Computed values

Compound, System, Functional, Remark, Result
HCl adsorbate on OCH3-modified α-cristobalite SiO2(101) (OCH3: 4.9 nm⁻²), "molecular adsorption, coverage 0.61 nm⁻²", RPA+rSE@PBEsol//r²SCAN+rVV10, not checked against measurements, Ead (negative values indicate attraction to the surface) -0.34 eV
"iPrOH adsorbed on 4H-SiC(0001), with one H on each top Si atom", "coverage 1.02 per nm², intact", ωB97M-V//r²SCAN+rVV10, not checked against measurements, Ead (negative values indicate attraction to the surface) -0.30 eV
adsorbed SiBrI3 on Si-terminated Mo3Si(110), -, RPBE//rev-vdW-DF2, the same calculation in rev-vdW-DF2 missed its lab check, "adsorption energy, with more negative values meaning stronger binding -0.87 eV; energy of formation from HBr(g), SiH4(g), HI(g) and H2(g) -3.26 eV"
HCl adsorbed on the bare (111) facet of Ni, "molecular adsorption, coverage 1.20 nm⁻²", rev-vdW-DF2, "the same calculation in r2SCAN+rVV10 missed its lab check; at best metastable, as a reacted form is lower in r2SCAN+rVV10", Ead (negative values indicate attraction to the surface) -0.23 eV
CO on Al/Ir-terminated IrAl(110), -, RPBE//rev-vdW-DF2, the same calculation in rev-vdW-DF2 missed its lab check, "adsorption energy, with more negative values meaning stronger binding -1.85 eV; formation energy (gas-phase references: CH4, H2O, H2) 0.86 eV"
AlCl3 on clean monoclinic ZrO2(001), "molecular adsorption, coverage 0.93 nm⁻²", ωB97M-V//r²SCAN+rVV10, "not checked against measurements; counts from the monomer, though the vapour can be largely dimers; the surface is metastable, as it has a lower form; at best metastable, as a reacted form is lower in r2SCAN+rVV10", Ead (negative values indicate attraction to the surface) -3.79 eV
SiPh(OMe)3 adsorbed on amorphous Si3N4 with 4.3 NH2 and 4.3 NH per nm², "molecular adsorption, coverage 0.43 nm⁻²", rev-vdW-DF2//r²SCAN+rVV10, "not checked against measurements; one small patch, and a learned potential made the glass; the surface is metastable, as it has a lower form", Ead (negative values indicate attraction to the surface) -0.94 eV
AlMe2Cl adsorbed on bare monoclinic HfO2(-111), "molecular adsorption, coverage 0.76 nm⁻²", HSE06-D3//r²SCAN+rVV10, "not checked against measurements; counts from the monomer, though the vapour can be largely dimers", Ead (negative values indicate attraction to the surface) -3.08 eV
"1,2,4-triazole adsorbed on Ru(0001), with a quarter layer of O in hcp hollows (2×2)", "molecular adsorption, coverage 0.99 nm⁻²", rev-vdW-DF2, not checked against measurements, Ead (negative values indicate attraction to the surface) -1.61 eV
HfCp(NMe2)3 adsorbed on a free monolayer of h-BN, "molecular adsorption, coverage 0.74 nm⁻²", r²SCAN+rVV10, not checked against measurements, Ead (negative values indicate attraction to the surface) -0.66 eV
HCOOH/freestanding 1L-MoS2 with V_S in the top S plane at a concentration of 1 per 16 sites of that plane, "molecular adsorption, coverage 0.72 nm⁻²", RPBE-D3//r²SCAN+rVV10, not checked against measurements, Ead (negative values indicate attraction to the surface) -0.29 eV
"AlMe3 adsorbed on hydroxylated MgO(111), with 13.1 bridging OH per nm²", "molecular adsorption, coverage 1.09 nm⁻²", r²SCAN+rVV10, "not checked against measurements; counts from the monomer, though the vapour can be largely dimers", Ead (negative values indicate attraction to the surface) -1.69 eV
adsorbed AlF3 on Al-terminated RuAl(100), -, r²SCAN+rVV10//rev-vdW-DF2, the same calculation in rev-vdW-DF2 missed its lab check, "adsorption energy, with more negative values meaning stronger binding -3.03 eV; formation energy w.r.t. Al(s) + HF(g) + H2(g) -6.82 eV"
"SiH4 on F-terminated wurtzite ZnO(10-10), 11.9 F per nm²", "molecular adsorption, coverage 0.75 nm⁻²", rev-vdW-DF2//r²SCAN+rVV10, "not checked against measurements; the surface is metastable, as it has a lower form", Ead (negative values indicate attraction to the surface) -0.24 eV
CO adsorbed on the N termination of epsilon-TaN(10-11), -, r²SCAN+rVV10//rev-vdW-DF2, the same calculation in rev-vdW-DF2 missed its lab check, "adsorption energy, with more negative values meaning stronger binding -2.15 eV; formation energy (gas-phase references: CH4, H2O, H2) 0.92 eV"
SiH2(NEt2)2 adsorbed on bare α-Al2O3(0001), "molecular adsorption, coverage 0.73 nm⁻²", RPBE-D3//r²SCAN+rVV10, "not checked against measurements; partly dissociated, with a bond stretched by over 18%", Ead (negative values indicate attraction to the surface) -3.15 eV
N2H4 on Mo(110) with one threefold-hollow O per two surface Mo atoms in a (2×1) arrangement, "molecular adsorption, coverage 0.89 nm⁻²", rev-vdW-DF2, not checked against measurements, Ead (negative values indicate attraction to the surface) -1.59 eV
"SiF4 adsorbed on hydroxylated rutile SnO2(110), with 4.7 terminal OH and 4.7 bridging OH per nm²", "molecular adsorption, coverage 0.78 nm⁻²", rev-vdW-DF2//r²SCAN+rVV10, not checked against measurements; depends on the slab's thickness, Ead (negative values indicate attraction to the surface) -0.24 eV
atomic F adsorbed on bare InAs(110), coverage 0.64 per nm², RPBE-D3//r²SCAN+rVV10, "the same calculation in r2SCAN+rVV10 missed its lab check; a self-trapped state could be lower; the gap nearly closes, so it's sensitive to the cell and method", Ead (negative values indicate attraction to the surface) -3.19 eV; Ead referenced to 0.5 F2 -2.21 eV
RuO4 adsorbed on Cl-terminated Si(100)-(2×1) with one Cl per dimer atom, "molecular adsorption, coverage 0.85 nm⁻²", ωB97M-V//r²SCAN+rVV10, "not checked against measurements; at best metastable, as a reacted form is lower in r2SCAN+rVV10; a bond of the surface opens", Ead (negative values indicate attraction to the surface) -3.22 eV
atomic Cl adsorbed on Al-terminated θ-CuAl2(001) precovered with 21.9 Cu per nm², surface cell area 1.46 nm², rev-vdW-DF2, this method missed its lab check on clean surfaces; the surface itself rearranges; the layer rearranges into a lower form than its reference; the layer has a lower arrangement that the search missed; the layer is metastable, "adsorption energy, with more negative values meaning stronger binding -3.87 eV; E_ads − E_ads(clean surface), positive if weaker 0.03 eV"
CH3CH(CH3)NCH2 on Al/Co-terminated CoAl(110), -, r²SCAN+rVV10//rev-vdW-DF2, the same calculation in rev-vdW-DF2 missed its lab check; the slab's lower magnetic state isn't used, "adsorption energy, with more negative values meaning stronger binding -2.46 eV; formation energy (gas-phase references: CH4, NH3, H2) 2.25 eV"
"HF adsorption on OH- and H-covered Ge(100)-2×1, one OH and one H per dimer, all OH on the same side of the row", "molecular adsorption, coverage 0.78 nm⁻²", ωB97M-V//r²SCAN+rVV10, not checked against measurements, Ead (negative values indicate attraction to the surface) -0.74 eV
GaEt3 adsorbed on bare InP(110), "molecular adsorption, coverage 0.68 nm⁻²", r²SCAN+rVV10, this method missed its lab check, Ead (negative values indicate attraction to the surface) -1.52 eV
atomic F adsorbed on bare bixbyite In2O3(111), coverage of 0.56 nm⁻², r²SCAN+rVV10, not checked against measurements, Ead (negative values indicate attraction to the surface) -2.92 eV; Ead referenced to 0.5 F2 -2.06 eV
HF adsorbed on a free monolayer of WSe2, "coverage 0.66 per nm², intact", ωB97M-V//r²SCAN+rVV10, not checked against measurements, Ead (negative values indicate attraction to the surface) -0.13 eV
CH3NH2 adsorbed on Si-terminated NbSi2(10-12), -, rev-vdW-DF2, this method missed its lab check; the surface itself rearranges, "adsorption energy, with more negative values meaning stronger binding -1.05 eV; formation energy (gas-phase references: CH4, NH3, H2) -0.01 eV"
CO* on Pt(111), -, optB88-vdW//rev-vdW-DF2, the same calculation in rev-vdW-DF2 missed its lab check, "adsorption energy, with more negative values meaning stronger binding -1.82 eV; formation energy (gas-phase references: CH4, H2O, H2) 0.81 eV"
enolic acetylacetone (acacH) on clean Ta(110), "molecular adsorption, coverage 0.81 nm⁻²", r²SCAN+rVV10, this method missed its lab check, Ead (negative values indicate attraction to the surface) -3.93 eV
SiBr3I adsorbed on Si-terminated tetragonal MoSi2(112), -, RPBE//rev-vdW-DF2, the same calculation in rev-vdW-DF2 missed its lab check; an adsorbate has partly split, "adsorption energy, with more negative values meaning stronger binding 0.19 eV; energy of formation from HBr(g), SiH4(g), HI(g) and H2(g) -2.36 eV"
O2 adsorbed on Cl-precovered Rh(111) with 4.0 Cl atoms per nm², surface cell area 1.01 nm², RPBE//rev-vdW-DF2, the same calculation in rev-vdW-DF2 missed its lab check on clean surfaces, "adsorption energy, with more negative values meaning stronger binding -0.72 eV"
NH3 adsorbate on Ir(111) precovered with acetylacetonate (acac) at an areal density of 1.9 nm⁻², "1.61 nm² cell, acac: acetylacetonate", rev-vdW-DF2, this method missed its lab check on clean surfaces, "adsorption energy, with more negative values meaning stronger binding -1.40 eV"